{"formula": "bare tetragonal SrTiO3(001), SrO-ended", "case": "ordered monolayer of the sulfonic acid C18H38O3S (R-SO3H → RSO3* + H*, R = octadecyl, H* on a surface anion), 2.2 molecules per nm², 2 per cell", "xc": "rev-vdW-DF2", "remark": "this kind of calculation missed its lab check", "film thickness from the topmost atom of the uncoated substrate to the topmost atom of the monolayer, ignoring hydrogen [Å]": 12.1}